Calculated properties

We ran PBEsol on the (202̄1) facet of hexagonal MgMo₃N₄ (P6₃mc, no. 186) and found that its surface energy is 2.17 J/m^2.

When monoclinic Cs₂BaZn₄Ga₄Sb₈O₃₂ (P2, no. 3) is calculated with HSE06, the theoretical band gap Eg is 3.50 eV.

We ran HSE06 on tetragonal Bi₂Mo₃O₁₂ (P4̄, no. 81) and found that its theoretical band gap Eg is 3.74 eV. When Bi2Mo3O12 (P21/c) is measured, the band gap is 2.88 eV.

When Li3Sn7Te10 (P4/mmm) is calculated with r2SCAN, the mass per unit volume is 5.92 g/cc, the decomposition energy (negative if stable) is 41 meV per atom, the cohesive energy Ec is 2.93 eV/atom and the total density of states (TDOS) at EF is 0.40 per eV per atom.

When hexagonal CsTh₄Al₃Si₇ (P6̄m2, no. 187) is calculated with r2SCAN, the volume per atom is 23.2 Å^3/atom.

We ran r2SCAN on tetragonal TlSe₂ (I4/mcm, no. 140) and found that its decomposition energy (negative if stable) is 46 meV per atom and its total density of states (TDOS) at EF is 0.81 per eV per atom.

We ran r2SCAN on Ag6SiO4(SO4) (I41/amd) and found that its net magnetization is 0.00 μB per atom.

When rhombohedral ZnNiO₂ (R3̄m, no. 166) is calculated with HSE06, the net magnetization is 0.00 μB per atom.